We ran DFT (PBEsol) on tetragonal barium strontium zirconium oxide (BaSrZr2O6) in No. 123 (ε_biax = +2.4% in the (001) plane) (remark: doubtful) and found that its total energy per atom referenced to zero strain is 17.27 meV per atom.
We ran MACE-MPA-0+D3(BJ) (machine-learned potential) on In3Ga4AlSe8 in P3m1 (+2% uniaxial strain along [1-100]) and found that its total energy per atom referenced to zero strain is 2.209 meV per atom and its uniaxial tensile stress (negative in compression) is 1.329 GPa.
When tetragonal yttrium scandium nitride (YScN2) in No. 123 ([001]–[110] shear strain: +1.8%) is calculated with DFT (PBE), the total energy per atom referenced to zero strain is 1.856 meV per atom and the shear stress σ_s is 2.497 GPa.
We ran PET-OMAD-S (machine-learned potential) on monoclinic tungsten molybdenum nitride (WMo5N6) in No. 12 (uniaxial strain ∥ [010]: +2%, transverse dimensions constant) and found that its total energy per atom referenced to zero strain is 5.963 meV per atom and its uniaxial tensile stress (negative in compression) is 9.598 GPa.
We ran DFT (PBE) on cubic potassium tantalum oxide (KTaO3) in No. 221 (uniaxially strained by -3% along [111]) and found that its total energy per atom referenced to zero strain is 9.691 meV per atom and its uniaxial tensile stress (negative in compression) is -7.745 GPa.
We ran PBE+D3(BJ) on monoclinic In2SeS in No. 6 (uniaxial strain ∥ [100]: -3%, transverse dimensions constant) and found that its total energy per atom referenced to zero strain is 5.663 meV per atom and its uniaxial tensile stress (negative in compression) is -2.179 GPa.
We ran Tersoff (force field) on rhombohedral GeSi3 in No. 160 (ε_biax = -0.75% in the (0001) plane) and found that its total energy per atom referenced to zero strain is 1.524 meV per atom and its mean biaxial stress (tension positive) is -1.591 GPa.
We ran SevenNet-0 (machine-learned potential) on rhombohedral Cu3TeS3Cl in No. 160 (ε_biax = -1.6% in the (0001) plane) and found that its total energy per atom referenced to zero strain is 1.857 meV per atom and its mean biaxial stress (tension positive) is -0.879 GPa.
We ran PBE+D3(BJ) on trigonal ZrTiS2Se2 in No. 156 (ε_biax = -1.5% in the (0001) plane) and found that its total energy per atom referenced to zero strain is 4.674 meV per atom and its mean biaxial stress (tension positive) is -2.009 GPa.
When orthorhombic Si2N2O in No. 36 (-3.6% biaxial strain parallel to (010), zero out-of-plane strain) is calculated with DFT (PBEsol), the total energy per atom referenced to zero strain is 32.61 meV per atom and the mean biaxial stress (tension positive) is -11.91 GPa.
When L10 PtPd (+1.5% biaxial strain parallel to (001), zero out-of-plane strain) is calculated with PET-OMat-S (machine-learned potential), the total energy per atom referenced to zero strain is 9.236 meV per atom and the mean biaxial stress (tension positive) is 6.071 GPa.
We ran EAM (force field) on L12 Ni3Fe (ε_biax = +1% in the (001) plane) and found that its total energy per atom referenced to zero strain is 2.144 meV per atom and its mean biaxial stress (tension positive) is 3.117 GPa.
When tetragonal PbTiO3 (ε_biax = +1.5% in the (001) plane) is calculated with DFT (PBEsol), the total energy per atom referenced to zero strain is 3.043 meV per atom and the mean biaxial stress (tension positive) is 2.735 GPa.
We ran SevenNet-l3i5 (machine-learned potential) on Mg5Zn2O7 in I4/mmm (+2.4% uniaxial strain along [001], other dimensions held) and found that its total energy per atom referenced to zero strain is 4.045 meV per atom and its uniaxial tensile stress (negative in compression) is 5.302 GPa.
We ran PET-OMAD-S (machine-learned potential) on tetragonal YCu4Al8 intermetallic in No. 139 (ε_biax = +3% in the (001) plane) and found that its total energy per atom referenced to zero strain is 14.35 meV per atom and its mean biaxial stress (tension positive) is 4.917 GPa.
When GaAl3N4 in P3m1 (-0.8% uniaxial strain along [0001]) is calculated with DFT (PBEsol), the total energy per atom referenced to zero strain is 0.831 meV per atom and the uniaxial tensile stress (negative in compression) is -2.585 GPa.
We ran MACE-MPA-0 (machine-learned potential) on monoclinic indium gallium aluminum nitride (InGa4AlN6) in No. 8 (uniaxially strained by +2% along [100]) and found that its total energy per atom referenced to zero strain is 3.586 meV per atom and its uniaxial tensile stress (negative in compression) is 4.735 GPa.
We ran PET-OMat-S (machine-learned potential) on monoclinic HfTi7Si7Ge in No. 6 (ε_biax = +4.5% in the (001) plane) and found that its total energy per atom referenced to zero strain is 51.63 meV per atom and its mean biaxial stress (tension positive) is 10.93 GPa.
We ran MACE-MPA-0 (machine-learned potential) on MgCd2ZnO4 in Cm (-2.25% uniaxial strain along [100]) and found that its total energy per atom referenced to zero strain is 1.881 meV per atom and its uniaxial tensile stress (negative in compression) is -1.811 GPa.
When tetragonal copper manganese antimonide (CuMnSb) in No. 119 (ε_biax = -1% in the (001) plane) is calculated with MACE-MPA-0 (machine-learned potential), the total energy per atom referenced to zero strain is 1.042 meV per atom and the mean biaxial stress (tension positive) is -0.878 GPa.
When BaSiO3 in Amm2 (+2% biaxial strain in the (001) plane, other dimensions held) is calculated with MACE-MPA-0 (machine-learned potential), the total energy per atom referenced to zero strain is 8.471 meV per atom and the mean biaxial stress (tension positive) is 4.638 GPa.
We ran PET-OMat-S (machine-learned potential) on monoclinic IrNi3Ge2Si2 in No. 6 (ε_biax = +1% in the (001) plane) and found that its total energy per atom referenced to zero strain is 1.839 meV per atom and its mean biaxial stress (tension positive) is 2.141 GPa.
We ran DFT-LDA on cubic AlLaO3 in Pm-3m (+3% uniaxial strain along [110]) and found that its total energy per atom referenced to zero strain is 10.12 meV per atom, its uniaxial tensile stress (negative in compression) is 10.41 GPa and its hole effective mass m_h* harmonically averaged over directions is 0.866 m0.
When cubic Ga4PN3 in No. 215 (+2% biaxial strain parallel to (111), zero out-of-plane strain) is calculated with DFT (PBEsol), the total energy per atom referenced to zero strain is 11.22 meV per atom and the mean biaxial stress (tension positive) is 6.613 GPa.